Computed values

[HSE06 ΔSCF on r2SCAN+rVV10 geometries] am-InGaZnO4 with a surface OH concentration of 6.9 per nm², N atom (in a molecule with no bond to the surface; bonded to 2 C and Si; accepting an H bond from O) of intact adsorbed SiMe3(NMe2), coverage 0.86 per nm² (remark: its lab check passed, but had no case like this; one small patch, and a learned potential made the glass; the surface is metastable, as it has a lower form): nitrogen 1s ionisation energy referred to the adsorbate-free surface's vacuum level after calibration against a single measured line = 403.69 eV
[ωB97M(2)//PBE0-D3(BJ)] gas-phase reaction Ta(allyl)Cl4 → TaCl4 + allyl (remark: not checked against measurements): bond dissociation energy at 298 K (as an enthalpy) = 194.2 kJ/mol
[LAK] B2 CaHg, r2SCAN structure: Fermi velocity averaged over the Fermi surface = 9.62 ×10⁵ m/s
[rev-vdW-DF2] CHC on W(110): shortest adsorbate-to-substrate C–W bond distance = 2.01 angstrom, d(C–C) in the adsorbate = 1.41 angstrom, C-H bond length of the adsorbed species = 1.10 angstrom
[PBEsol] otherwise hydrogen-terminated Si(110) surface, band of the bend of SiH bonded to two Cl and Ge (the lower in wavenumber of 2 such; one mode per cell) at the reacting site after the step SiH2Cl2(g) → SiHCl2* + H* (at two bonded surface atoms (bare Ge and bare Ge)), 1.3 nm² cell (remark: not checked against measurements; the product may have lower forms; rough, from few k-points): in-plane infrared intensity I_x + I_y per cell = 96 km/mol
[rev-vdW-DF2] Langmuir–Hinshelwood step N(CH3)2* + H2O* → HN(CH3)2* + OH* on Mo(110): r(O···H) of the scissile bond in the transition structure = 0.99 angstrom, N···H distance in the TS geometry (bond making) = 2.20 angstrom, transition-state imaginary-mode wavenumber with immobile slab atoms, sign dropped = 96 cm^-1, net Bader charge on the adsorbate in the activated complex = -0.52 e, zero-point vibrational energy correction to the forward reaction barrier = 0.00 eV
[transition-state theory on HSE06-D3(BJ)//r2SCAN+rVV10] amorphous HfO2 film surface with an areal OH density of 6.7/nm², reaction O-H* + HfCp(NMe2)3 → O-Hf(C5H5)(NMe2)2* + HNMe2 (HfCp(NMe2)3 = (cyclopentadienyl)tris(dimethylamido)hafnium) at a full inhibitor layer of butanoic acid (bound by nPrCOOH + OH* → C4H7O2* + H2O; 5.0 per nm²), less one molecule per cell,, 1.19 nm² cell, gas at 10 Pa (remark: not checked against measurements; a surface atom is drawn up, over an unknown barrier; an unconfirmed saddle; one patch of a glass that a learned potential made; with estimated vibrations): Arrhenius activation energy of the reaction from the adsorbed state at 250 °C = 1.93 eV, log10[k(250 °C)/s⁻¹] for the adsorbed precursor state reacting = -8.0, log10 of the rate constant of the reverse reaction in s⁻¹ at 250 °C = 8.0, log10 of the reaction probability per surface collision at 250 °C = -18.8
[HSE06] P21/c-phase ZrO2 with 6.25% of cation sites Y, 3.12% of cation sites Si and 1.56% of O sites vacant to compensate charge, stress-free, one quasi-random Zr29Y2SiO63 cell (remark: not checked against measurements): tr(ε_∞)/3 = 4.37
[r2SCAN+rVV10] Ruddlesden-Popper phase Ba2HfO4, (001) film at -2% biaxial strain, space group I4/mmm (remark: not checked against measurements): strain energy relative to the unstrained cell = 85.3 meV per formula unit, average biaxial stress (+ tensile, − compressive) = -6.1 GPa
[r2SCAN+rVV10] bare NiAl(110), surface Ni atom (bonded to 6 Al and 4 Ni, and to I of the adsorbate; 0.2 Å below the adsorbate-free surface's top heavy atom; one of 3 alike) beside reacted TiI4 (split into I3Ti (on Ni) and I (on Al and Ni)), coverage 1.08 per nm² (remark: other products may be lower): minimum Ni–Al bond length = 2.38 angstrom, largest bonded Ni–Al distance = 2.54 angstrom, Ni-Ni bond length (min) = 2.78 angstrom, largest bond length d(Ni–Ni) = 2.93 angstrom, substrate–adsorbate bond distance d(Ni–I) = 2.63 angstrom
[r2SCAN+rVV10] anatase cell of 8 TiO2 units in which aluminum replaces 4 of the titanium atoms and 2 oxygen atoms are missing, lowest arrangement found, stress-free, space group P1, the ideal anatase cell's axes a ≤ b (remark: not checked against measurements; the anatase cell is probably only metastable; the anatase cell is partly reconstructed): lattice parameter a = 3.364 angstrom, lattice constant b = 3.694 angstrom, c-axis lattice constant = 10.268 angstrom, volume per f.u. = 30.55 Å³, maximum deviation of the cell angles from 90° = 16.7 °
[PBE0-D3(BJ)//ωB97X-D3(BJ)] gas-phase dissociative electron attachment e⁻ + BuPO3H2 → CH3CH2CH2CH2P(O)OH⁻ + OH, parent molecule: butylphosphonic acid (remark: not checked against measurements): reaction threshold energy from thermochemistry at 0 K = 3.24 eV
[PBEsol ΔSCF on r2SCAN+rVV10 geometries] bare Rh(111), C atom (bonded to H and 2 C, and to Rh of the surface; C-C 1.47 to 1.50 Å, C-surface Rh 2.09 Å) of intact adsorbed Ru(EtCp)2, coverage 1.01 per nm² (remark: not checked against measurements; partly dissociated, with a bond stretched by over 18%): ΔE_B(C 1s) after adding the work function Φ of the adsorbate-free surface, relative to C bound to H, 2 C and Ru in gaseous (EtCp)2Ru (1.43, 1.43 and 2.18 Å from its non-H neighbors) = -0.84 eV
[r2SCAN] MgO in Fm-3m, vacancy on O's site, neutral (remark: a lower structure may have been missed; this charge state may not be the stable one): d(vac–Mg) for the 6 Mg atoms closest to the vacancy = 2.11 angstrom
[PBE0-D3(BJ)//ωB97X-D3(BJ)] Cl⁻ production by DEA to gas-phase CoClBr with CoBr as the neutral fragment (remark: not checked against measurements): reaction threshold energy from thermochemistry at 0 K = 0.67 eV
[r2SCAN on r2SCAN+rVV10 geometries] am-Al2O3 with a surface OH concentration of 7.2 per nm², surface O atom (bonded to 3 Al; 3.0 Å below the adsorbate-free surface's top heavy atom) beside intact adsorbed AlMe2Cl, coverage 0.90 per nm² (remark: one small patch, and a learned potential made the glass; the surface is metastable, as it has a lower form; a bond of the surface opens): ground-state QTAIM charge of O = -1.66 e, Bader atomic charge q(O) in the core-hole final state, hole charge counted = -0.93 e
[PBEsol on r2SCAN+rVV10 geometries] polar orthorhombic HfO2(111) thin film (space group Pca2_1) with platinum (111) top and bottom electrodes shorted together, 6 cation planes thick, fcc Pt strained to fit the film, abrupt single-domain model, polarization counted from cubic fluorite (remark: the same calculation in HSE06 missed its lab check; an electrode reconstructed): n-type Schottky barrier with polarisation pointing away from the interface = 2.37 eV, electron barrier height for polarization directed toward the interface = 2.47 eV, Φ_p (P pointing away from the interface) = 2.01 eV, Φ_p (P pointing toward the interface) = 1.91 eV
[B2GP-PLYP-D3(BJ)//ωB97X-D3(BJ)] gas-phase dissociative ionization e⁻ + TaCl4(NMe2) → TaCl3(NMe2) + Cl⁺ + 2 e⁻ (remark: not checked against measurements): reaction threshold energy from thermochemistry at 0 K = 16.78 eV
[LC-ωPBE-D3(BJ)/SMD//B3LYP-D4] H3PO4-mediated Si–O bond cleavage of SiH3-OH in water, 3 further explicit waters, etchant at 1 mol/L, associative path (remark: this method missed its lab check; the change with temperature is unreliable): base-10 logarithm of the per-bond Eyring rate in s⁻¹ at 80 °C and an etchant concentration of 1 mol L⁻¹ = 2.8, base-10 logarithm of the per-bond Eyring rate in s⁻¹ at 160 °C and an etchant concentration of 1 mol L⁻¹ = 3.0
[r2SCAN with semicore states] amorphous In-Ga-Zn oxide (In:Ga:Zn = 1:1:4), Zn atom (bonded to 4 O at 1.90 to 2.06 Å) (the lower in coupling of 2 such), defect-free, quenched sample 2 (remark: such values missed their lab check; a learned potential made the glass): ⁶⁷Zn quadrupolar coupling constant C_Q = -25.4 MHz
[r2SCAN ΔSCF] Ru(0001)–amorphous SiO2–Ru(0001) junction with O added at an areal density of 1.1 nm⁻², Si atom (bonded to 4 O at 1.60 to 1.63 Å; 5.5 Å into the amorphous SiO2 from the electrode's outer plane) in a stack (remark: atoms' shifts narrowly missed their lab check; one small model of the interface; the shift's zero is unsure by a few tenths of an eV; the frozen core made Si's shifts 12% too large in test molecules): ΔE_B(Si 2p) relative to the a-SiO2 average taken 3–5.5 Å from the metal electrode = -0.19 eV
[harmonic transition-state theory on RPBE//rev-vdW-DF2] the reaction NH3* + I* → NH2* + HI* on Al/Rh-terminated RhAl(110): log10(k_f/s⁻¹) at 200 °C, per site at unit coverages = -6.7, log10(k_f/s⁻¹) at 300 °C, per site at unit coverages = -3.5, log10(k_f/s⁻¹) at 400 °C, per site at unit coverages = -1.2, log10(k_rev/s⁻¹) at 300 °C, per site at unit coverages = 11.5
[r2SCAN+rVV10] isolated slab with 4 metal-atom layers built from bulk P21/c ZrO2 in the (100) orientation, bare (remark: the same calculation in HSE06 missed its lab check; the k-mesh can miss a band edge): ionisation energy I from bulk E_v (mean of top and bottom faces) = 7.78 eV
[r2SCAN] an O vacancy near the interface of amorphous HfO2 on amorphous In3GaZn2O8, 2.9 Å into the amorphous In3GaZn2O8 from interface 1, total charge 0, reaction: the O vacancy + H2 → 2 H on its cations (remark: one path at one site in one model; not checked against measurements): E_TS − E_FS = 1.16 eV